Formula & Symmetry & Functional & Result \\
\hline
Ca2CrP3 & P-1, no. 2 & PBEsol & volume 19.2 Å³/atom \\
YSc2InC & P4/mmm & r2SCAN & bulk modulus 96 GPa \\
MgRuCuZn & Pmmm, no. 47 & r2SCAN & longest distance from Zn to its first shell of neighbours 2.845 Å \\
Li4FeAs2 & Immm & PBEsol & net magnetic moment 0.40 μB/atom \\